perovskite BaTiO3 with 1 Ga for Ti and 1 Ta for Ti in 8 formula units (lowest arrangement found, stress-free, space group Cm) was studied in HSE06 on r2SCAN+rVV10 geometries (remark: not checked against measurements), where its calculated bandgap energy equals 3.55 eV.

perovskite SrTiO3 with 1 Ba for Sr and 1 Zr for Ti in 8 formula units (one quasi-random cell, stress-free, space group R3) was studied in HSE06 on r2SCAN+rVV10 geometries (remark: not checked against measurements), where its calculated bandgap energy equals 3.78 eV.

AlN:Mg (rock salt, 12.5 cation% Mg, 4.17% of N sites vacant for charge compensation) (stress-free, one quasi-random Al42Mg6N46 cell) was studied in r2SCAN+rVV10 (remark: the same calculation in HSE06 missed its lab check), where its calculated bandgap energy (counting any defect levels) equals 1.39 eV.

Within HSE06 on r2SCAN+rVV10 geometries, polar orthorhombic (Pca21) ZrO2 with Ga on 12.5% of the cation sites and compensating vacancies on 3.12% of the O sites (clamped to the polar phase's (001) plane at 0% biaxial strain, in its own lowest orientation, one quasi-random Zr28Ga4O62 cell) (remark: not checked against measurements; the best-oriented polar phase is strongly distorted) is found to have a calculated bandgap energy (counting any defect levels) of 5.40 eV.